{"compound": "hafnium trisulphide", "space_group": "No. 11", "system": "uniaxial strain ε = -1.5% along [100]", "method": "TASK", "directionally averaged hole effective mass (harmonic mean) [m₀]": 0.748}